{"compound": "orthorhombic GeO₄Si", "space_group": "C222₁, no. 20", "system": "Ag replacing Si, 1 in 4", "method": "PBEsol", "total magnetic moment per cell [Bohr magnetons]": 1, "max. atomic spin moment m_s [Bohr magnetons]": 0.181}
{"compound": "ZrSiC2", "space_group": "P63mc", "system": "neutral C vacancy (4-fold site), 32-atom cell", "method": "r2SCAN", "remark": "doubtful: the moment doesn't fit the electron count, so bands are partly filled on this k-mesh", "total magnetic moment per cell [Bohr magnetons]": 0.562, "max. atomic spin moment m_s [Bohr magnetons]": 0.052}
{"compound": "alpha-anhydrous beryllium sulfate", "system": "neutral vacancy on the Be sublattice, 30-atom cell", "method": "PBE", "total magnetic moment per cell [Bohr magnetons]": 2, "max. atomic spin moment m_s [Bohr magnetons]": 0.238}
{"compound": "trigonal As₅In₆Sb", "space_group": "P3m1, no. 156", "system": "Cd replacing In (site 2 of 6), 16.7% Cd", "method": "r2SCAN", "remark": "doubtful", "total magnetic moment per cell [Bohr magnetons]": 0.004, "max. atomic spin moment m_s [Bohr magnetons]": 0.002}